Compound	Space group	System	Functional	Average displacement of first-nearest-neighbor atoms away from the defect site [Å]	max. displacement of host atoms [Å]
In3Ga3P2As4	P1	neutral V_{As} (site 4 of 4), supercell of 24 atoms	DFT-r2SCAN	-0.154	0.839
Th3P4-type Th3Sb4	-	neutral V_{Sb}, supercell of 28 atoms	DFT-r2SCAN	0.021	0.200
La5Ru2Zn	Fmmm	neutral V_{Ru}, supercell of 32 atoms	DFT-r2SCAN	0.105	0.215
Ti3Mo2Cu	P4/mmm	neutral Cu_{Mo}, supercell of 24 atoms	DFT-r2SCAN	0.009	0.026